Q: What does PET-OMAD-S (machine-learned potential) give for Al<sub>2</sub>CuRu<sub>3</sub> (P3m1)?
A: The formation energy is 0.0 eV/atom.

Q: What does DFT-PBEsol give for Al3GaS2Te4 (P1)?
A: The static dielectric constant is 11.

Task: estimate the DFT-HSE06 result for CaLa<sub>2</sub>Pt<sub>3</sub> (P4/mmm).
Answer: volume 24 Å³/atom

Q: What does TM give for beta-tungsten monoboride (Cmcm) (under uniaxial strain of +1% in the [001] direction)?
A: The density of states within about 0.2 eV of the Fermi level is 0.389 states/eV per atom, the mean Fermi velocity is 6.691 10⁵ m/s, the energy relative to the unstrained cell is 1.284 meV/atom and the uniaxial stress, positive in tension is 4.141 GPa.

Q: What does revTPSS give for TiNbRu2 (P4/mmm) (+1.2% shear strain between [100] and [001])?
A: The density of states within about 0.2 eV of the Fermi level is 0.979 states/eV per atom, the mean Fermi velocity is 3.293 10⁵ m/s, the energy relative to the unstrained cell is 0.768 meV/atom and the shear stress is 1.205 GPa.

Q: What does DFT (LDA) give for Ga<sub>4</sub>S<sub>3</sub>SeTe<sub>2</sub> (Cm)?
A: The hole mass (harmonic mean over directions) is 0.469 m_e and the energy of mixing from Ga2Se2Te and Ga2S2Te in the I41md structure is 0.646 meV/atom.

Q: What does GFN1-xTB (tight binding) give for MoS<sub>8</sub>W<sub>2</sub>Zr (P3m1) (remark: doubtful: it relaxed to a cell whose proportions differ from the given one's by over 8%)?
A: The volume is 18 Å³/atom.

Task: estimate the DFT-HSE06 result for CsLiS (R-3m).
Answer: volume 32 Å³/atom

Q: What does rev-vdW-DF2 give for L12 Pt<sub>3</sub>Sn (Pm-3m) (biaxial ε<sub>∥</sub> = -1%, (001) plane)?
A: The lowest optical phonon at the zone centre (negative if imaginary) is 83.46 cm⁻¹.

Task: estimate the PET-MAD-S 1.6 (machine-learned potential) result for Cu<sub>5</sub>Pt (P4/mmm).
Answer: volume 12 Å³/atom

Q: What does PET-OMat-S (machine-learned potential) give for Ni2AuGa (P4/mmm)?
A: The bulk modulus is 159 GPa.

Q: What does r2SCAN50 give for HP1-SiS2 (P21/c) (at 4 GPa)?
A: The calculated smallest direct gap is 6.183 eV.

Q: What does DFT (LDA) give for GaLiSTe (Cc) (remark: doubtful)?
A: The electron effective mass is 0.41 m_e.

Task: estimate the DFT-PBEsol result for Ge<sub>4</sub>Mg<sub>3</sub>O<sub>12</sub>Zn (C2).
Answer: bulk modulus 123 GPa

Q: What does DFT-r2SCAN give for Ag<sub>2</sub>La<sub>2</sub>S<sub>3</sub>Se<sub>3</sub>Sr<sub>2</sub> (Cm)?
A: The mean distance from Se to its 2 nearest neighbours is 2.985 Å and the mean distance from S to its 2 nearest neighbours is 2.707 Å.

Task: estimate the WC result for CaN<sub>2</sub>Sn (P4/nmm).
Answer: electron effective mass 0.24 m_e

When unstrained SiC (2H wurtzite, P63mc) is measured, the density is 3.2 g/cm³ (single crystal, X-ray density, X-ray diffraction). When unstrained SiC (2H, P63mc) is measured, a = 3.08 Å (approximate value).
Task: estimate the DFT-r2SCAN result for 2H-SiC (P63mc) (+1.6% biaxial strain in the (11-20) plane).
Answer: lattice constant a 3.109 Å, lattice constant c 5.129 Å, density 3.133 g/cm³, mean distance to the nearest neighbour 1.893 Å, shortest distance from Si to its first shell of neighbours 1.893 Å and longest distance from Si to its first shell of neighbours 1.924 Å

Task: estimate the SG4 result for Si2C (I-4m2) (on the lattice of Ge2C).
Answer: density of states within about 0.2 eV of the Fermi level 0.125 states/eV per atom

Task: estimate the HISS result for GeRu (Pnma).
Answer: volume 14 Å³/atom

Task: estimate the SevenNet-l3i5 (machine-learned potential) result for Fe<sub>2</sub>PSiY (I4mm).
Answer: formation energy -0.9 eV/atom

Q: What does DD-PBE0 give for KN3 (R-3m)?
A: The calculated band gap is 7.8 eV.

Task: estimate the DFT-PBEsol result for Pb<sub>3</sub>S<sub>3</sub>SeSn (Cm).
Answer: transverse speed of sound in a polycrystal 1.997 km/s and elastic Debye temperature 224.1 K

Task: estimate the DFT-r2SCAN result for Ni<sub>2</sub>Si<sub>2</sub>Y (I4/mmm) (ε<sub>biax</sub> = +2% in the (110) plane, all other strains zero) (remark: without LO-TO splitting).
Answer: highest zone-center phonon 346 cm-1

Task: estimate the DFT-HSE06 result for AgAuBaSr (F-43m) (remark: without LO-TO splitting).
Answer: highest zone-center phonon 107 cm-1